DFT results

We ran PBEsol on monoclinic LuScSi2O7 (C2) and found that its mean electron mass is 2.03 m_e.
We ran LDA on ZnSc2Se4 (I-42m) and found that its mean electron mass is 1.44 m_e.
We ran PBEsol+D3(BJ) on hexagonal Na2S (P6_3/mmc) and found that its mean electron mass is 0.24 m_e.
We ran revPBE+D3(BJ) on tetragonal ZnPb3O4 (P4mm) (uniaxially strained by -0.5% along [100]) and found that its mean electron mass is 0.38 m_e.
We ran LDA+U on Ba2ZrTiO6 (Amm2) (+0.5% uniaxial strain along [100]) and found that its mean electron mass is 0.68 m_e.
When NaSbF4 (R-3m) is calculated with PBE (remark: doubtful), the mean electron mass is 1.39 m_e.
We ran r²SCAN on trigonal Zn4SSeTe2 (P3m1) and found that its mean electron mass is 0.16 m_e.
When monoclinic GeSi3O8 (C2/m) (+2.25% biaxial strain in (010), no Poisson relaxation) is calculated with PBE, the mean electron mass is 0.38 m_e.
We ran rVV10 on SrSnBr4 (P4/nmm) and found that its mean electron mass is 0.52 m_e.
We ran PBE+D3(BJ) on trigonal Al3PAs2 (P3m1) and found that its mean electron mass is 0.32 m_e.
We ran SCAN on orthorhombic MgZn3O4 (Amm2) ((010) in-plane biaxial strain of -2.4%) and found that its mean electron mass is 0.26 m_e.
When trigonal Zr2HfO6 (P-3m1) (under 5 GPa pressure) is calculated with PBE, the mean electron mass is 0.89 m_e.